First-principles data

OH on a free-standing MoSe2 monolayer, associative (non-dissociative) adsorption at 0.66 nm⁻² | r2SCAN+rVV10 (remark: at best metastable, as a reacted form is lower in r2SCAN+rVV10) | Bader charge on the adsorbate (net, positive for electron loss): -0.38 e | ΔE_vac on adsorption: 0.02 eV | adsorbate magnetic moment, Hirshfeld spin analysis, magnitude: 0.42 Bohr magnetons
AsH3 on a fluorinated rutile SnO2(110) slab with 4.7 terminal and 4.7 bridging F per square nanometre, associative (non-dissociative) adsorption at 0.78 nm⁻² | r2SCAN+rVV10 | Bader charge on the adsorbate (net, positive for electron loss): 0.21 e | ΔE_vac on adsorption: -0.67 eV
IrF6 on F-precovered Ir(211) (11.0 F/nm²), in-plane cell area 1.09 nm² | rev-vdW-DF2 (remark: the layer rearranges into a higher form than its reference, and a lower one may exist) | Bader charge on the adsorbate (net): -0.78 e | Δφ on adsorption: 0.53 eV | highest harmonic vibrational frequency of the adsorbate: 662 1/cm
NH2NH adsorbate on molybdenum (321) with ethylbenzene preadsorbed at an areal density of 1.2 nm⁻², 1.67 nm² cell, PhEt: ethylbenzene | rev-vdW-DF2 | Bader charge on the adsorbate (net): -0.55 e | Δφ on adsorption: -0.27 eV | highest harmonic vibrational frequency of the adsorbate: 3332 1/cm